Simulation summary

SevenNet-l3i5 (machine-learned potential) predicts that ZrNb3C4 [#139] has an elastic stiffness c44 of 124.9 GPa, a Poisson's ratio (Hill) of 0.251, an isotropic aggregate VP of 8.144 km/s, a vt (polycrystal) of 4.694 km/s and a ΘD (elastic) of 681.2 K. DFT (r2SCAN) predicts that MgCdZn2TeS3 [#8] has a calculated density of 4.266 g/cm^3, a ⟨dNN⟩ of 2.415 angstrom, an a of 13.38 angstrom, a unit-cell edge length b of 4.083 angstrom, a lattice parameter c of 7.092 angstrom and a conventional unit cell angle β of 99.21 degrees. DFT-PBEsol gives CaNiF6 [#148] (remark: without LO-TO splitting) a highest Γ-point phonon frequency of 628 cm⁻¹. DFT (r2SCAN) gives In4GaNSb4 [#160] a cell volume per atom of 29.8 Å³/atom.